{"compound": "Ga10ON8", "space_group": "No. 156", "method": "the RPA on the rivals' mixture (on r2SCAN's orbitals)", "E_RPA(compound) − E_RPA(competing phases) [meV atom⁻¹]": 146}
{"compound": "Cs2Hg2ZnTe4", "space_group": "Ibam", "method": "r2SCAN+rVV10", "formation energy per atom [eV atom⁻¹]": -0.71}
{"compound": "D019 Ti3Sn", "space_group": "P63/mmc", "system": "no spin", "method": "DFT (r2SCAN)", "mean atomic volume [Å³ per atom]": 17.8}
{"compound": "lithium hafnium nitride (LiHf3N4)", "space_group": "No. 217", "method": "DFT (r2SCAN)", "ρ [g/cc]": 10.94, "formation energy ΔE_cp relative to the most competing phases [meV atom⁻¹]": 32, "cohesive energy E_c [eV atom⁻¹]": 6.77, "electronic DOS g(E_F) [per eV per atom]": 0.21}
{"compound": "Sc4Ru5In", "space_group": "R-3m", "system": "(01-15) surface", "method": "DFT (r2SCAN)", "γ_surf [J/m²]": 1.83}
{"compound": "gamma-germanium telluride", "space_group": "No. 62", "system": "carriers: electrons", "method": "HSE06 with spin-orbit coupling where it matters, over all directions", "electron effective mass [m_0]": 0.19}
{"compound": "MgNiP2O7", "space_group": "P1", "method": "r2SCAN+U", "calculated minimum vertical gap between the valence and conduction bands [eV]": 3.90}
{"compound": "Sm2GeO5", "space_group": "No. 14", "system": "temperature: 300", "method": "hybrid DFT (HSE06)", "lattice thermal conductivity along the c axis at 300 K (BTE, HSE06) [W/m-K]": 2.52}
{"compound": "ZnIn7Ga2ON9", "space_group": "Cm", "method": "DFT (r2SCAN)", "mean atomic volume [Å³ per atom]": 14.3}
{"compound": "copper indium tin sulfide (Cu2In2SnS5)", "space_group": "No. 1", "method": "a switching path", "intrinsic coercive field [MV/cm]": 61.8}
{"compound": "Li3CaY12O12N4", "space_group": "No. 229", "method": "r2SCAN, from the optical spectrum", "intraband plasma energy ħω_p [eV]": 4.00}
{"compound": "Se5S", "space_group": "No. 15", "system": "temperature: 600, bands: hse06, carriers: electrons, doping: 19", "method": "AMSET without the carriers' screening of phonons (r2SCAN's bands fitted to HSE06's, with spin-orbit coupling)", "μ_e (AMSET, 600 K) [cm²/Vs]": 68, "AMSET electron mobility along the second-best axis at 600 K [cm²/Vs]": 33, "ratio of POP to total scattering rate for electrons in the pristine crystal at T = 600 K [%]": 53, "electron POP scattering rate at 600 K (undoped crystal) [per ps]": 27.1, "μ_n from AMSET at 600 K and 10¹⁹ electrons/cm³ [cm²/Vs]": 40, "electrical conductivity at an electron concentration of 10¹⁹ cm⁻³ and 600 K (AMSET) [S/cm]": 63}
{"compound": "zirconium tritelluride", "space_group": "No. 63", "method": "r2SCAN+D4, for the best-conducting or the mean polarisation", "remark": "above a zero of ε1 at 1.36 eV that is too damped to count", "lowest plasmon energy (best-conducting or mean polarization) [eV]": 17.15}
{"compound": "lanthanum aluminum tin oxide (LaAl3Sn2O8)", "space_group": "No. 224", "method": "DFT (r2SCAN)", "bulk elastic modulus [GPa]": 103}
{"compound": "CaDy2Ta2WN6", "space_group": "No. 20", "method": "DFT (r2SCAN)", "bulk elastic modulus [GPa]": 260}
{"compound": "zirconium gallium nitride (Zr2GaN)", "space_group": "No. 194", "method": "DFT (r2SCAN)", "bulk elastic modulus [GPa]": 156}